Q: What does WC give for GaPt2La2Ge5 (Amm2) (remark: doubtful: it includes the strain energy of another functional's geometry)?
A: The formation energy per atom is -0.78 eV atom⁻¹.

Q: What does HSE06 give for V_C (q = 0) (site 2 of 2) in In2Zr8C3N3 (P-3m1) (supercell size: 48 atoms, reference: pure elements) (remark: doubtful: it includes the strain energy of another functional's geometry)?
A: The ΔE_f is 2.79 eV.